{"formula": "bilayer of GaSe-type Ga2SSe (S-Ga-Ga-Se from the bottom) on GaS in AbbA CbbC stacking", "case": "stacking order: bottom → top, anions: uppercase, in-plane lattices: strained to match", "xc": "DFT-LDA", "remark": "not checked against measurements", "E_v vs. top-surface vacuum level [eV]": -5.779, "CBM energy referenced to the top-surface vacuum level [eV]": -3.936}
{"formula": "hexagonal La2O3", "sg": "P-3m1", "case": "Ti on La's site, charge +2, spin 1/2, about Cs symmetry, nucleus: La with 7 O at 2.34 to 2.80 Å, 2.8 Å from the atom with the most spin, mean of 2 alike", "xc": "PBEsol on HSE06 geometries", "site spin magnetisation (Voronoi-cell integration) [electrons]": -0.005}
{"formula": "Si0.5Ge0.5(100)-(2×1):Cl (one Cl per dimer atom)", "case": "etch step (*Ge)(*Si)GeCl2 → the surface without it + GeCl2(g) (GeCl2 leaving; once the site has reacted with 1 HCl), at the Ge that starts bonded to Cl at 2.17, Cl at 2.18, Si at 2.41 and Ge at 2.45 Å, whose 2.41 Å bond breaks, whose 2.45 Å bond breaks, 1.22 nm² cell", "xc": "r2SCAN+rVV10", "remark": "includes the strain of a crowded layer; one random arrangement of the alloy", "change in outward dipole moment per cell after the reaction step and removal of any gaseous product, relative to the surface before the step [e Å]": 0.08}
{"formula": "ferroelectric orthorhombic (Pca2_1) Hf0.5Zr0.5O2(111) sandwiched between short-circuited Ir(111) electrodes", "case": "6 cation planes thick, ordered alloy, fcc Ir strained to fit the film, abrupt single-domain model, polarization counted from cubic fluorite, with 1 O added for each outermost cation at its top interface, polarized away from the top interface, at the interface that the polarization points away from", "xc": "r2SCAN+rVV10", "remark": "not checked against measurements", "2D density of Zr(film)···Ir(electrode) close contacts [per nm²]": 2.2, "shortest Zr(film)–Ir(electrode) distance [Å]": 3.76, "avg. contact length, film Zr to electrode Ir [Å]": 3.76}
{"formula": "bare GaN(10-10)", "case": "band of the rock of CH3 bonded to N (mixed with the antisymmetric N-C stretch of CH3 bonded to N; the 2nd highest in wavenumber of 3 such; 10 modes per cell) at the reacting site after the step Hf(NMe2)4 → Hf(NMe2)3* + NMe2*, in-plane cell area of 1.0 nm²", "xc": "rev-vdW-DF2", "remark": "the product may have lower forms", "mean harmonic wavenumber weighted by IR intensity [cm-1]": 1111}
{"formula": "bare anatase TiO2(101)", "case": "C atom (bonded to 3 H and C) of intact adsorbed EtCOOH, coverage 0.86 per nm²", "xc": "PBEsol ΔSCF on r2SCAN+rVV10 geometries", "C 1s BE (vs. E_vac of the adsorbate-free surface, one-point calibration to experiment) [eV]": 290.45}
{"formula": "reaction Rh(C2H4)2(Cp)* + O* → Rh(C2H4)2* + cyclo[CH(O)CHCHCHCH]* on Rh(111) precovered with 5.1 O per nm²", "case": "in-plane cell area 1.57 nm²", "xc": "rev-vdW-DF2", "remark": "this method missed its lab check on clean surfaces' barriers; only an estimate, as no saddle converged; the clean surface's cell may differ in width; the clean surface's value is doubtful; it binds differently on the clean surface", "transition-state energy relative to that on the clean surface, both referenced to the gas phase [eV]": 1.35}
{"formula": "3C-SiC (F-43m) with Cd on 3.12% of the C sites (1.5×10²¹ cm⁻³)", "case": "periodic array of neutral dopants, at the undoped r2SCAN lattice, no spin-orbit coupling", "xc": "LAK on r2SCAN geometries", "remark": "not checked against measurements; its carriers are neither clearly free nor bound", "shift due to doping of the lowest-energy majority-spin level arising from the splitting of the valence band maximum (VBM) [eV]": -0.278, "majority-spin VB edge spectral weight in the lowest split component [%]": 83, "doping-induced shift of the second-lowest level of the split valence band edge (majority spin) [eV]": 1.983, "majority-spin spectral weight of the second-lowest VBM sublevel [%]": 12}
{"formula": "MoSi2", "sg": "I4/mmm", "case": "antisite disorder, long-range order parameter 0.50, where 1 is ordered and 0 random, begun with parallel moments, atoms at rest, averaged over directions, two spin channels in parallel", "xc": "LDA + Kubo-Greenwood on PBEsol geometries", "remark": "not checked against measurements; the true value may be far higher, owing to localization; the host has few or slow carriers, so it may be off severalfold; run without spin, though such a defect may be magnetic; the lattice partly rebuilt itself on relaxing; a cell changed shape, which a film might not allow; relaxed without spin", "electrical resistivity in the T → 0 limit [μΩ-cm]": 281}
{"formula": "O interstitial near the amorphous Al2O3/amorphous InGaZn4O7 interface", "case": "0.7 Å into the amorphous Al2O3 from interface 1, bonded to 1 Al + 3 Zn at charge +1, bonded to 1 Al + 1 Ga + 1 Zn at charge -2", "xc": "HSE06 hybrid DFT", "remark": "one site in one model; a metastable level; the defect moves or rebonds away from this site; not converged with the cell's size; this method missed its lab check", "(0/-1) charge transition level above the VBM of amorphous InGaZn4O7 [eV]": 1.47, "separation between the amorphous InGaZn4O7 conduction-band edge and the 0/-1 trap level, E_C − E_t [eV]": 1.01, "(0/-1) charge transition level above the VBM of amorphous Al2O3 [eV]": 1.36, "separation between the amorphous Al2O3 conduction-band edge and the 0/-1 trap level, E_C − E_t [eV]": 4.08}
{"formula": "V_O near the a-Y2O3/a-SiO2 interface", "case": "4.3 Å from interface 1 in a-SiO2, coordinated by 2 Si", "xc": "TASK", "remark": "one site in one model; shallow levels aren't counted", "preferred charge state for a Fermi level at the valence band top of amorphous Y2O3 [e]": 2, "q at E_F = E_CBM of amorphous Y2O3 [e]": 0.00}
{"formula": "a-SiO2 (4.1 OH/nm²)", "case": "reaction O-H* + O-SnMe3* → (O)2SnMe2* + CH4 (later ligand exchange; following O-H* + SnMe4 → O-SnMe3* + CH4; the grafted Sn is bonded to one O of the surface), in-plane supercell area of 1.45 nm²", "xc": "r2SCAN+rVV10", "remark": "this method missed its lab check on barriers; may be largely strain; one patch of a glass that a learned potential made", "activation energy [eV]": 1.35, "reverse barrier from the adsorbed products [eV]": 1.88}
{"formula": "BH2OC(CH3)(CHC(CH3)(O))* → BHOC(CH3)(CHC(CH3)(O))* + H* on Ru(10-15)", "xc": "harmonic transition-state theory on r2SCAN+rVV10//rev-vdW-DF2", "remark": "the same calculation in rev-vdW-DF2 missed its lab check on barriers; a lower, chelated state may have been missed", "lg(k_fwd/s⁻¹) at 200 °C": 12.9, "lg(k_fwd/s⁻¹) at 300 °C": 13.0, "lg(k_fwd/s⁻¹) at 400 °C": 13.1}
{"formula": "O vacancy in the near-interface region of amorphous Al2O3 on a single MoS2 layer", "case": "interface 2, 4.8 Å into a-Al2O3, site CN = 3 (Al), ε_F at VBM of ML-MoS2, μ set by the O2 molecule", "xc": "HSE06+D3(BJ)", "remark": "one site in one model; not checked against measurements", "formation energy of the defect with charge q = +1 [eV]": 3.80, "formation energy of the defect with charge q = 0 [eV]": 6.91}
{"formula": "V-substituted Si3Ge (P-4m2, 2.08% of Si atoms replaced, dopant density 7.5×10²⁰ cm⁻³)", "case": "chemically ordered alloy, neutral supercell dopants, site coordinated by 2 Si + 2 Ge, host r2SCAN lattice constants, mm2 site symmetry, SOC neglected", "xc": "r2SCAN meta-GGA", "remark": "not checked against measurements; another form is close in energy, and other methods may prefer it", "calculated mean height above the valence band edge of the majority-spin impurity band in the forbidden gap [eV]": 0.28, "calculated energy of the in-gap impurity band bottom in the majority-spin channel with respect to the valence band edge [eV]": 0.16, "calculated majority-spin in-gap impurity band maximum above the valence band edge [eV]": 0.36, "electron filling of the in-gap majority-spin dopant band [%]": 1, "V character of the majority-spin in-gap impurity band [%]": 84, "weight of the majority-spin in-gap impurity band on the neighbors of V [%]": 3}
{"formula": "tetragonal (P42/nmc) Hf0.5Zr0.5O2 with Se on 6.25% of the anion sites", "case": "stress-free, one quasi-random Hf16Zr16O60Se4 cell", "xc": "r2SCAN meta-GGA", "remark": "the same calculation in r2SCAN+rVV10 missed its lab check; the tetragonal cell is distorted, and is tetragonal only on average; linear only in small fields", "direction-averaged clamped-strain static permittivity": 46.3, "lowest principal clamped static permittivity ε^S": 21.3, "intermediate principal static dielectric constant at constant strain": 44.3, "largest principal static relative permittivity ε^S": 73.2}
{"formula": "the second transition state in the aqueous oxidation of the Si-H bond of Si(SiH3)F2-H (a cluster model of silicon) by H2O2 with NH3", "case": "3 further explicit waters, etchant at 1 mol/L, its parts already together, multistep oxidation; at this point: H-O forms, Si-H breaks, O-O breaks and H transfer", "xc": "B3LYP-D4/C-PCM", "Si(central)–H(leaving) bond length [Å]": 1.611, "imaginary-mode frequency ν_i (magnitude) [cm-1]": 672}
{"formula": "bare Co(0001)", "case": "Cl atom (in BCl2; bonded to B, and to Co of the surface; one of 2 alike) of the adsorbed product of the step BCl3 → BCl2* + Cl*, coverage 1.19 per nm²", "xc": "r2SCAN ΔSCF on r2SCAN+rVV10 geometries", "remark": "its lab check passed, but had no case like this; the product may have lower forms", "E_B(Cl 2p3/2) (E_F = 0, calibrated to one experimental line) [eV]": 199.11}
{"formula": "amorphous phase of InGaZnO4 (270 K/ps quench)", "case": "O atom (neighbours Ga at 1.87 Å (which has 4 O), Zn at 1.99 Å (5 O), Zn at 2.03 Å (4 O), In at 2.29 Å (5 O)), quenched configuration 8, free of defects, after an energy-lowering rearrangement, broadening width 1 eV, measured ZnO peak used as the energy calibration standard", "xc": "LAK with a full core hole on r2SCAN geometries", "remark": "such values missed their lab check; a learned potential made the glass", "O K-edge absorption threshold (taken at a cross-section of 0.25 Mb) [eV]": 532.10, "centre of gravity of the oxygen K-edge X-ray absorption spectrum over 528–548 eV [eV]": 538.35, "O K-edge XANES peak energy (peak 1 of 3) [eV]": 533.3, "O K-edge XAS peak position (peak 2 of 3) [eV]": 537.7, "O K-edge absorption peak energy (3rd of 3 peaks) [eV]": 544.2}
{"formula": "NbAs (niobium arsenide)", "sg": "I41md", "case": "freestanding 2.95 nm thick membrane with (001) surface orientation, made, 20-atomic-layer slab, asymmetric termination, ordered F adsorption on the Nb-terminated top side at a coverage of 8.3 × 10¹⁴ atoms/cm²", "xc": "PBEsol on rescaled r2SCAN geometries", "N(E_F) per atom of the conductor [states/(eV atom)]": 0.270}
{"formula": "Si(100)-(2×1), with one H on each dimer atom", "case": "C atom (in a molecule with no bond to the surface; bonded to 3 H and N; one of 10 alike) of intact adsorbed Ta(NMe2)5, coverage 0.85 per nm²", "xc": "HSE06 ΔSCF on r2SCAN+rVV10 geometries", "remark": "its lab check passed, but had no case like this", "C 1s BE (vs. E_vac of the adsorbate-free surface, one-point calibration to experiment) [eV]": 289.73}
{"formula": "amorphous In-Zn oxide (In:Zn = 1:2)", "case": "O atom (neighbours Zn at 1.87 Å (which has 3 O), Zn at 1.99 Å (4 O), Zn at 2.00 Å (4 O), Zn at 2.03 Å (4 O); 2.8 Å from the defect) at an O vacancy (charge +2; the missing O was bonded to 1 In and 3 Zn; nearest metals Zn at 1.6 Å, Zn at 2.2 Å, Zn at 2.2 Å, In at 3.2 Å and In at 3.3 Å), 1 eV broadening, energy scale calibrated to ZnO's measured peak", "xc": "r2SCAN with half a core hole", "remark": "such values missed their lab check; a learned potential made the glass; includes a lasting rearrangement of the glass", "O K-edge absorption threshold (taken at a cross-section of 0.25 Mb) [eV]": 532.07, "centre of gravity of the oxygen K-edge X-ray absorption spectrum over 528–548 eV [eV]": 538.84, "O K-edge XANES peak energy (peak 1 of 3) [eV]": 535.3, "O K-edge XAS peak position (peak 2 of 3) [eV]": 536.9, "O K-edge absorption peak energy (3rd of 3 peaks) [eV]": 547.2}
{"formula": "amorphous In-Ga-Zn oxide (In:Ga:Zn = 3:2:1)", "case": "In atom (bonded to 6 O; 3.04 Å from the defect) at interstitial H (charge +1; as a hydroxyl; nearest metals In at 2.6 Å, In at 2.6 Å, Ga at 2.6 Å, Ga at 2.7 Å and In at 3.0 Å)", "xc": "r2SCAN meta-GGA", "remark": "not checked against measurements; a learned potential made the glass; without the cell's charged background, about 0.2 eV higher per unit of positive charge; with the core hole its sign may differ", "In 1s binding energy shift in the initial-state approximation, relative to the In mean in the pristine film [eV]": -0.14, "defect-induced initial-state shift in the In 1s binding energy of the same atom [eV]": 0.10}
{"formula": "Ni3Si (trinickel silicide)", "sg": "Pm-3m", "case": "Ga-on-Si substitution (Ga_{Si}), rich limits from the elemental reference phases or the onset of spontaneous vacancy formation, neglecting secondary compound phases", "xc": "r2SCAN meta-GGA", "remark": "not checked against measurements", "dissolution energy of Ga from bulk Ga (Ni-rich) [eV]": -1.14, "dissolution energy of Ga from bulk Ga (Si-rich) [eV]": 0.60}
{"formula": "bare, unpassivated (001) surface of the monoclinic polymorph of HfO2", "case": "N atom (in C4H13N2Si; bonded to 2 C and Si) of reacted SiH(NMe2)3 (split into C4H13N2Si (on Hf and O) and C2H6N (on Hf)), 0.95 nm⁻² coverage", "xc": "HSE06 ΔSCF on r2SCAN+rVV10 geometries", "remark": "its lab check passed, but had no case like this; the surface is metastable, as it has a lower form; other products may be lower", "N 1s BE (vs. E_vac of the adsorbate-free surface, one-point calibration to experiment) [eV]": 404.06}
{"formula": "BAs (F-43m) with Zn on 6.25% of the B sites (2.3×10²¹ cm⁻³)", "case": "periodic array of neutral dopants, at the undoped r2SCAN lattice, no spin-orbit coupling", "xc": "r2SCAN meta-GGA", "remark": "not checked against measurements", "distance of E_F below the VB edge (undoped host, equal number of holes, jellium countercharge) [eV]": 0.593}
{"formula": "PtSi", "sg": "Pnma", "case": "cleavage on the (101) plane, MnP-type structure, axes b < a < c, cut between atomic planes 0.78 Å apart, with Si outermost on both sides", "xc": "r2SCAN meta-GGA", "remark": "in r2SCAN the structure is unstable, or nearly so, even before it's strained", "decohesion energy without relaxation at a separation of 1.05 Å beyond the equilibrium interplanar spacing [J m⁻²]": 2.279, "decohesion energy without relaxation at a separation of 1.4 Å beyond the equilibrium interplanar spacing [J m⁻²]": 2.713, "decohesion energy without relaxation at a separation of 1.9 Å beyond the equilibrium interplanar spacing [J m⁻²]": 2.981, "decohesion energy without relaxation at a separation of 2.6 Å beyond the equilibrium interplanar spacing [J m⁻²]": 3.135, "decohesion energy without relaxation at a separation of 3.6 Å beyond the equilibrium interplanar spacing [J m⁻²]": 3.219, "unrelaxed cleavage energy at full separation [J m⁻²]": 3.256}
{"formula": "elementary step Ni(CH2CHCH2)2(ads) → Ni(CH2CHCH2)(CH2CCH2)(ads) + H(ads) on CH3-precovered (6.7 nm⁻²) δ-Ni2Si(100) with Ni termination, indexed in the b < a < c setting", "case": "in-plane cell area 1.05 nm²", "xc": "r2SCAN+rVV10//rev-vdW-DF2", "remark": "the same calculation in rev-vdW-DF2 missed its lab check on clean surfaces' barriers; the layer rearranges into a higher form than its reference, and a lower one may exist; it binds differently on the clean surface", "transition-state energy relative to that on the clean surface, both referenced to the gas phase [eV]": 2.91}
{"formula": "Cu (copper)", "sg": "Fm-3m", "case": "solute element Au at the (111)-oriented free surface, unreconstructed stepped (332) surface, 11.7 Å wide terraces, close-packed B steps with triangular microfacets, one first-layer Cu at the step bottom replaced by Au every 7.6 Å along the step", "xc": "GGA-PBEsol", "remark": "converged only to about 0.04 eV", "change in work function (Φ − Φ_clean) [eV]": 0.07}
{"formula": "threefold-coordinated Ge atom with one dangling bond and three Ge neighbours, near the interface between GeO2 and Ge(110)", "case": "0.8 Å into the Ge from interface 2, total charge 0, reaction: Ge• + H2 → Ge-H + H", "xc": "LC-ωPBE", "remark": "one path at one site in one model; the released atom ends up bonded, not free; not checked against measurements", "E_IS relative to neutral DB + H2(g) [eV]": 0.29, "energy at the top of the minimum-energy path relative to the unreacted neutral dangling bond and isolated H2 [eV]": 1.46, "energy of the reaction-path end point relative to the neutral dangling bond and H2 at infinite separation [eV]": 0.49}
{"formula": "gas-phase dissociation Zr(SiH3)(NMe2)3⁻ → Zr(NMe2)3⁻ + SiH3", "xc": "ωB97M-V//ωB97X-D3(BJ)", "remark": "not checked against measurements", "E_diss at 0 K [eV]": 3.03}
{"formula": "theta-Al2O3", "sg": "C2/m", "case": "F on O's site, on the O site with 3 Al neighbours at a mean 1.79 Å, net spin 0 μB at charge +1 and 1 μB at charge 0, in a metastable form at charge +1", "xc": "HSE06 hybrid DFT", "remark": "one charge is never the lowest (negative U); from an extrapolated curve; such barriers missed their lab check, and real ones can be far lower", "classical electron capture barrier at charge +1 from the configuration coordinate diagram [eV]": 0.35, "ΔE_b for e⁻ capture (Marcus), initial charge state +1 [eV]": 0.36, "Marcus barrier for valence-band hole capture by the 0 charge state [eV]": 1.15}